Simulation summary

SevenNet-l3i5 (machine-learned potential) run on ordered Ga₀.₅Al₀.₅As (P3m1), ordered, space group P3m1, 17% unlike pairs finished: average volume per atom = 23.7 A^3/atom
GGA-PBE run on TiBaO₃ (Amm2), +1% equibiaxial strain in (100) finished: computed E_g^dir = 2.730 eV [experiment: unstrained TiBaO3 (tetragonal, P4mm): smallest direct gap = 3.05 eV (single crystal, 298 K, from k^2 extrapolation, optical absorption edge)]
r²SCAN run on GaIn₆SbAs₆ (R3m), at p = 1 GPa finished: average volume per atom = 28.1 A^3/atom
LDA (VWN) run on Al₂PtIr (P4/mmm) finished: density of states within about 0.2 eV of the Fermi energy = 0.394 states/eV per atom, Fermi-surface average of v_F = 5.447 10⁵ m/s